{"formula": "Rb3SnBiSb2", "sg": "Cm", "xc": "r²SCAN+rVV10", "closest Sb–Sb contact distance [Å]": 2.90, "minimum tin–antimony bond distance d_min [Å]": 2.92, "minimum tin–bismuth bond distance d_min [Å]": 2.95, "minimum rubidium–tin bond distance d_min [Å]": 3.67, "minimum rubidium–bismuth bond distance d_min [Å]": 3.74}
{"formula": "Sr3(Se2O5)(SeO3)Cl2", "sg": "Pnma", "xc": "r²SCAN", "minimum selenium–oxygen bond distance d_min [Å]": 1.66, "minimum strontium–oxygen bond distance d_min [Å]": 2.53, "minimum strontium–chlorine bond distance d_min [Å]": 3.01}